Within PBE+D3(BJ), ZrSn2S4Se2 (P3m1) is found to have a theoretical largest energy gap near the Fermi level of 0.508 eV and a theoretical occupied-unoccupied gap of 0.508 eV.
A neutral Mg-on-Si antisite in MgAl2SiO6 (P-3m1) (40-atom cell) was studied in r²SCAN+D4 (remark: doubtful: the moment doesn't fit the electron count, so bands are partly filled on this k-mesh), where its theoretical largest energy gap near the Fermi level equals 4.265 eV and its theoretical occupied-unoccupied gap equals 0.000 eV.
The neutral point defect F(i) in GeSiO4 (#4) (24-atom cell) was studied in PBE, where its theoretical largest energy gap near the Fermi level equals 3.202 eV and its theoretical occupied-unoccupied gap equals 0.610 eV.
In the lab, undoped SiO2 (amorphous) shows a band gap of 8.8 eV (photoconductivity threshold taken as the gap). Within HSE06@PBE, the point defect B(Si) in α-cristobalite SiO2 (#92) (1 in 8) is found to have a theoretical largest energy gap near the Fermi level of 6.380 eV, a theoretical occupied-unoccupied gap of 0.931 eV, a total magnetic moment per cell of 1 μ_B and a maximum site-projected spin moment of 0.139 μ_B.
Within LDA, the point defect F(O) (6-fold site) in MoCaBa2O6 (#87) (16.7% F) is found to have a theoretical largest energy gap near the Fermi level of 2.377 eV and a theoretical occupied-unoccupied gap of 0.000 eV.
Within HSEsol, Ge3Si3N8 (#6) is found to have a theoretical largest energy gap near the Fermi level of 4.944 eV and a theoretical occupied-unoccupied gap of 4.944 eV.
As measured, undoped AlN (hexagonal, P63mc) has a band gap of 6.3 eV. Within PBEsol, the point defect Pb(Al) in AlN (under +1% of biaxial strain in the (0001) plane, 4.17% Pb) is found to have a theoretical largest energy gap near the Fermi level of 2.173 eV and a theoretical occupied-unoccupied gap of 0.055 eV.
In the lab, undoped MgCl2 (R-3m) shows a band gap of 9.2 eV. A neutral Mg vacancy in β-MgCl2 (P-3m1) (27-atom cell) was studied in vdW-DF-cx, where its theoretical largest energy gap near the Fermi level equals 5.720 eV and its theoretical occupied-unoccupied gap equals 0.000 eV.
A neutral Ge vacancy (site 4 of 4) in SnGe4SeTe4 (Cm) (30-atom cell) was studied in LDA, where its theoretical largest energy gap near the Fermi level equals 0.647 eV and its theoretical occupied-unoccupied gap equals 0.000 eV.
The point defect Ag(Pd) in PdCaBr6 (#148) (1 in 4) was studied in PBE, where its theoretical largest energy gap near the Fermi level equals 0.495 eV and its theoretical occupied-unoccupied gap equals 0.000 eV.
The neutral point defect S(i) in antifluorite Na2S (#225) (48-atom cell) was studied in HSE06, where its theoretical largest energy gap near the Fermi level equals 3.125 eV and its theoretical occupied-unoccupied gap equals 3.125 eV.
Within HSE06, the neutral point defect Mg(Ti) in TiMg2GeO6 (#146) (40-atom cell) is found to have a theoretical largest energy gap near the Fermi level of 4.113 eV, a theoretical occupied-unoccupied gap of 0.000 eV, a total magnetic moment per cell of 2 μ_B and a maximum site-projected spin moment of 0.279 μ_B.
Within rVV10, the neutral point defect v(Se) (site 1 of 3) in PtSn2S3Se3 (#8) (36-atom cell) (remark: doubtful: it relaxed to a cell whose proportions differ from the given one's by over 8%) is found to have a theoretical largest energy gap near the Fermi level of 0.328 eV and a theoretical occupied-unoccupied gap of 0.246 eV.
Within r2SCAN, the point defect P(S) (site 3 of 8) in Zn7CdS8 (#156) (12.5% P) (remark: doubtful) is found to have a theoretical largest energy gap near the Fermi level of 1.009 eV.
The point defect Ca(Sr) in HfSrC3N6 (#146) (1 in 4) was studied in HSE06@PBE, where its theoretical largest energy gap near the Fermi level equals 4.904 eV and its theoretical occupied-unoccupied gap equals 4.904 eV.
Within PBEsol, the point defect As(P) (site 5 of 6) in Ga5InP6 (#1) (1 in 12) is found to have a theoretical largest energy gap near the Fermi level of 1.111 eV and a theoretical occupied-unoccupied gap of 1.111 eV.